Simulation summary

Within HSE06 ΔSCF on r2SCAN+rVV10 geometries, a C atom (bonded to 3 H and C) of intact adsorbed EtSH on HfO2(001) (monoclinic, hydroxylated, bridging OH at 7.6 nm⁻²) (surface concentration Γ = 0.95 nm⁻²) (remark: not checked against measurements) is found to have a C 1s core-electron binding energy shift (ΔCEBE) from C bonded to 3 H and C in an isolated EtSH molecule of -0.45 eV. a single La interstitial in densified amorphous SiO2 (q = 0, average of the lowest-energy sites of the cells) was studied in r²SCAN (remark: not checked against measurements; the glass is a bond-switching model), where its heat of solution relative to bulk La equals 0.04 eV and its insertion energy relative to an isolated La atom equals -3.89 eV. the fourth transition state in the aqueous cleavage of the Si-H bond of SiH(NH2)2-H (a cluster model of hydrogen-rich nitride or polysilazane) by HF2⁻ (3 further explicit waters, etchant at 1 mol/L, associative path; at this point: H transfer) was studied in B3LYP-D4/C-PCM, where its r(Si–H_leaving) equals 3.476 Å and its imaginary-mode frequency ν_i (magnitude) equals 822 1/cm. gaseous Mo(NH3) (name: amminemolybdenum) was studied in binary-encounter-Bethe (BEB) theory on G0W0 levels//ωB97X-D3(BJ) (remark: not checked against measurements; a ground state's spin is unsure), where its electron-impact ionization rate constant (Maxwellian EEDF, T_e = 2 eV) equals 3.4e-15 m³/s, its electron-impact ionization rate constant (Maxwellian EEDF, T_e = 3 eV) equals 1.3e-14 m³/s, its electron-impact ionization rate constant (Maxwellian EEDF, T_e = 5 eV) equals 4.4e-14 m³/s and its electron-impact ionization rate constant (Maxwellian EEDF, T_e = 10 eV) equals 1.3e-13 m³/s. polar orthorhombic (Pca21) HfO2 with Gd on 6.25% of the cation sites and compensating vacancies on 1.56% of the O sites (uniform cation-plane-crossing switching path through Pbcm (oxygen crosses), (111) film, ε_biax = -1%, one quasirandom Hf30Gd2O63 cell) was studied in r2SCAN+rVV10, where its mean anion–cation relative displacement equals 0.683 Å and its path-averaged Z* per anion equals -2.04 e. Within HSE06 on r2SCAN geometries, an O atom (bonded to 2 Ga and 2 Zn; 3.58 Å from the defect) at interstitial H (charge +1; as a hydroxyl; nearest metals Ga at 2.4 Å, Ga at 2.4 Å, Zn at 2.6 Å, Zn at 2.7 Å and In at 2.8 Å) in a-In–Ga–Zn–O with cation ratio In:Ga:Zn = 1:2:1 (remark: such values missed their lab check; a learned potential made the glass) is found to have a ¹⁷O quadrupolar coupling constant C_Q of 4.01 MHz. interstitial hydrogen just below the tungsten (100) surface (H: 1.2 at./nm², strongest-binding site 2.15–4.3 Å deep) was studied in rev-vdW-DF2 (remark: this method missed its lab check on pure metals), where its energy relative to adsorbed H equals 1.71 eV. The reaction La-O + H2O → La-OH + H-O of one molecule with one La-O bond in glassy La2Hf2O7 (one La–O bond (2.42 Å, chosen for a low saddle-point energy), La under attack 6-fold coordinated by O, leaving O shared by 1 Hf and 2 La at 104° and 131° to the bond) was studied in PBE0-D3(BJ) on r2SCAN+rVV10 geometries (remark: the same calculation in r2SCAN+rVV10 missed its lab check on reaction energies; a learned potential made the glass; other bonds change too; the search is unsure in glasses with a metal; the attacked bond doesn't fully break; the energy may include a settling of the glass), where its reaction energy ΔE referenced to the isolated molecule and the bare glass, negative if favorable equals -1.26 eV. Within DFT-LDA, an antiparallel bilayer of GaSe-type AlSe on ZrS2 sliding from AbC AccA to AbC BaaB stacking (atomic planes listed from the bottom, A/B/C for anions, layers strained to share one in-plane unit cell) (remark: not checked against measurements; the LDA lacks long-range dispersion) is found to have an interlayer binding energy (in AbC AccA stacking) of 10.85 meV/Å². Within PBEsol on rescaled r2SCAN geometries, cleavage on the (110) plane of CoAl in Pm-3m (cut between atomic planes 1.99 Å apart, with Co and Al outermost on both sides) (remark: not checked against measurements; alternating moments, which are left out, would lower it) is found to have an unrelaxed work of separation (both surfaces combined) of 5.03 J/m^2 and a peak cohesive stress in unrelaxed cleavage, approximated by the stress at r2SCAN's peak-stress opening of 35.7 GPa. The Va_O–Cl_O complex in theta-Al2O3 (lowest-energy structure on the migration pathway) was studied in r²SCAN (remark: a rival form or path lies close; not checked against measurements), where its lowest principal value of the elastic dipole tensor for q = +1, E_F = E_VBM (positive = expansive) equals 4.5 eV, its P_2 (principal elastic dipole components ordered P_1 ≤ P_2 ≤ P_3, positive = expansive), q = +1, E_F = E_VBM equals 6.7 eV and its P_max(q = +1, E_F = E_VBM), largest eigenvalue of the elastic dipole tensor (positive = expansion) equals 15.7 eV. Within HSE06 on r2SCAN geometries, an O atom (bonded to 1 In and 2 Ga; 3.90 Å from the defect) at interstitial H (charge +1; as a hydroxyl; nearest metals Zn at 2.4 Å, In at 2.6 Å, Zn at 2.8 Å, Ga at 3.2 Å and Ga at 3.4 Å) in a-In–Ga–Zn–O with cation ratio In:Ga:Zn = 3:2:1 (remark: such values missed their lab check; a learned potential made the glass) is found to have a ¹⁷O quadrupolar coupling constant C_Q of 4.96 MHz. A Cl atom (in Cl2HSi; bonded to Si, and to La of the surface; one of 2 alike) of reacted SiHCl3 (split into Cl2HSi (on La and O) and Cl (on La)) on La2O3(0001) (hexagonal phase, clean surface) (surface concentration Γ = 0.83 nm⁻²) was studied in r2SCAN ΔSCF on r2SCAN+rVV10 geometries (remark: its lab check passed, but had no case like this; other products may be lower; a little less sure, as it converged slowly), where its Cl 2p3/2 core ionization energy (relative to the vacuum level of the surface with no adsorbate, calibrated using one experimental peak) equals 204.73 eV. Within r2SCAN-D4//ωB97X-D3(BJ), the reaction of NbH2Cl3 with H2 to form NbH3Cl2 and HCl in the gas phase (remark: the same calculation in ωB97M-V missed its lab check on activation energies; the saddle lies below the separated products) is found to have a Δ‡H at 298 K (singlet PES, referenced to separated reactants) of 115.5 kJ mol⁻¹. Within r²SCAN, the Va_Ti–N_i complex in Ti5Si3 in P63/mcm (V_Ti at Wyckoff 4d) (remark: only metastable, as the same atoms are lower as a pair) is found to have a relaxation volume in a 192-site supercell of -1.3 Å^3, a separation between the defect atom and its nearest Si neighbour of 1.77 Å and a separation between the N defect and the vacancy center of 1.38 Å. Mn substituting for Zr at the cation-centred (111) coherent twin boundary in ZrN in Fm-3m was studied in PBEsol on r2SCAN geometries (remark: not checked against measurements; the reference site may not be converged), where its segregation energy at the site closest to the fault plane (negative = bound) equals 0.318 eV and its segregation energy at the lowest-energy site near the fault (negative = bound) equals -0.008 eV.